First-principles data

Mn₃Pb (Pm-3m, no. 221) / HSE06 (remark: not the ground state) / average DOS within approximately ±0.2 eV of the Fermi level: 0.532 states/eV per atom / spin polarization ratio near the Fermi energy: -54.01 % / maximum local spin moment: 4.535 Bohr magnetons